DFT results

Formula  Space group  Functional  Result
Cu3TaSe2S2  No. 35  DFT (PBE)  highest phonon frequency at q = 0 for the cell used in the calculation 399.3 cm-1; alloy formation enthalpy from the P-43m parent compounds Cu3TaS4 and Cu3TaSe4 -2.967 meV/atom
La3AgGeS7  No. 173  DFT (PBEsol)  orientationally averaged effective hole mass (harmonic average) 1.053 mₑ